orthorhombic LiMnPO4 (LMP) [Fdd2, No. 43] by PW91 (remark: not the ground state) => ΔH_f -2.18 eV atom⁻¹
PbSnS2 [Pmm2] by PW91 => average volume per atom 26.5 Å^3/atom
tetragonal BiReSbSr [I4/mmm, No. 139] by GGA-PBEsol => N(E) within ~0.2 eV of E_F 0.689 states/eV per atom
cubic ClCsO4 [F-43m, No. 216], under biaxial strain of +1.6% in the (001) plane by PW91 (remark: without LO-TO splitting) => maximum zone-center phonon frequency (no LO-TO splitting) 995 cm⁻¹
Pt2S2SeSnTe3, nanosheet by r2SCAN meta-GGA (remark: doubtful) => IP 5.56 eV
tetragonal AlLa2O6Ru [I4/m, No. 87], under biaxial strain of +0.75% in the (001) plane by GGA-PBEsol => N(E) within ~0.2 eV of E_F 0.427 states/eV per atom, spin polarization around the Fermi energy -82.75 %, largest local magnetic moment (spin contribution) 0.705 Bohr magnetons, ΔE vs. the undeformed cell 1.368 meV atom⁻¹, direction-averaged in-plane stress σ_ip (positive for tension) 2.470 GPa
HfNb2VO8 [Cmmm] by GGA-PBE (remark: doubtful: the average over energy may be far from the value at the Fermi level itself, and can even change the other way) => N(E) within ~0.4 eV of E_F 0.391 states/eV per atom
orthorhombic Al6TiW [Cmmm, No. 65] by PET-MAD-S 1.6 (machine-learned potential) (remark: without LO-TO splitting) => maximum zone-center phonon frequency (no LO-TO splitting) 403 cm⁻¹
SeTeTi, nanosheet by GGA-PBE (remark: doubtful) => work function 4.88 eV
GeBrI, sheet, +1.5% biaxial strain in its plane by PW91+SOC => calculated band-gap energy 2.10 eV
monoclinic As4CdMg4Zn [Pm, No. 6] by HSE06@PBE => calculated band-gap energy 1.09 eV
monoclinic Pb3Sn [C2/m, No. 12] by GGA-PBEsol => average volume per atom 29.2 Å^3/atom
trigonal ordered Ga0.5Al0.5N [P3m1, No. 156] by GLLB-SC => m_h* (harmonic average over directions) 0.915 m₀
MgMnOSe [Pm] by GGA-PBEsol => largest local magnetic moment (spin contribution) 4.068 Bohr magnetons
orthorhombic MgNi2P [Pnma, No. 62], [001] axis strained uniaxially by -1% by PET-MAD-S 1.6 (machine-learned potential) => ΔE vs. the undeformed cell 0.450 meV atom⁻¹, uniaxial stress σ (positive in tension) -1.140 GPa
cubic HgLiP [F-43m, No. 216], under biaxial strain of +2% in the (111) plane by HSE06 hybrid DFT (remark: doubtful: the gap is so narrow that the bands may be crossed or inverted) => calculated minimum direct band gap 0.111 eV
trigonal AlGaInN3 [P3m1, No. 156], [0001] axis strained uniaxially by +3.6% by GGA-PBEsol => calculated minimum direct band gap 0.208 eV
tetragonal HfO6Pb2Ti [P4mm, No. 99] by MACE-MPA-0 (machine-learned potential) => total energy with respect to the Pmm2 structure -3.44 meV atom⁻¹
cubic H6Na2Pt [Fm-3m, No. 225], under biaxial strain of +2% in the (001) plane by GW (G0W0 from PBE) => calculated band-gap energy 5.76 eV
HfZrTa2O8 [Pmmm] by GGA-PBE => ΔH_f -2.93 eV atom⁻¹
orthorhombic Ba2MnO6V [Pmm2, No. 25], under biaxial strain of +3% in the (001) plane by GGA-PBEsol => longest Mn bond length in the first coordination shell 2.131 Å, lattice strain perpendicular to the (001) planes -2.253 %
HfSTe, nanosheet, biaxially strained in plane by +2.25% by HSE06@PBE (remark: doubtful) => IP 5.82 eV
monoclinic C6Si5Sn [Cm, No. 8], under biaxial strain of -2% in the (001) plane by GFN1-xTB (tight binding) => average volume per atom 11.2 Å^3/atom
monoclinic Al2GaN4Sc [Cm, No. 8], P = 10 GPa by GGA-PBE => average volume per atom 11.3 Å^3/atom
epsilon-indium sulphide, (0001)-plane biaxial strain: +2.4%, cell clamped out of plane by BLYP => lowest zone-centre optic mode frequency (negative when imaginary) 45.88 cm⁻¹
hexagonal AsBr2Pb2Rb [P-6m2, No. 187] by GGA-PBEsol => modulus of rigidity (Hill average) 13.40 GPa, aggregate Young's modulus Y (VRH) 35.03 GPa, elastic constant C11 40.93 GPa, elastic constant C12 23.31 GPa, elastic constant C13 22.10 GPa, elastic constant C33 57.99 GPa
rhombohedral ordered ZnSe0.5Te0.5 [R3m, No. 160] by GGA-PBE => cell parameter a 4.210 Å, unit cell dimension c 20.60 Å, ρ 5.314 g/cm³, average distance from each atom to its closest neighbor 2.529 Å, minimum pair distance r_min around Zn sites 2.477 Å
orthorhombic Cl4I4SbV [Pmmm, No. 47], sheared by +3% between the [100] and [001] axes by DFT-LDA => N(E) within ~0.2 eV of E_F 0.448 states/eV per atom, spin polarization around the Fermi energy 45.62 %, largest local magnetic moment (spin contribution) 0.914 Bohr magnetons, ΔE vs. the undeformed cell 1.571 meV atom⁻¹, τ_shear 0.591 GPa
rhombohedral CSi3 [R3m, No. 160] by GGA-PBEsol => unit cell dimension c 18.06 Å
monoclinic HfNi2Si4Zr [Pm, No. 6] by r2SCAN meta-GGA (remark: doubtful: it includes the strain energy of another functional's geometry) => ΔH_f -0.60 eV atom⁻¹
MoReSe4, sheet, +3% biaxial strain in its plane by SevenNet-0 (machine-learned potential) => ΔE vs. the undeformed cell 16.92 meV atom⁻¹, average in-plane stress (tensile positive) 2.663 N/m
monoclinic ordered Sn0.25Ge0.75S [Cm, No. 8] by PET-OMAD-S (machine-learned potential) => modulus of rigidity (Hill average) 22.95 GPa, aggregate Young's modulus Y (VRH) 55.83 GPa